Calculated properties

| Compound | Case | Theory | Remark | Initial mean ICOHP of intact Ge–Ge backbonds, surface Ge later bonded to 1 added H [eV] | Mean ICOHP of the intact Ge–Ge back bonds after modification, for surface Ge bonded to 1 added H [eV] |
|---|---|---|---|---|---|
| initially bare Ge(100), with buckled dimers (p(2×2)), after adsorbing 7.8 H per nm² | 1.28 nm² cell | r²SCAN+rVV10 | a rebuilt layer, which a real surface needn't reach; from a provisional projection | -4.86 | -5.07 |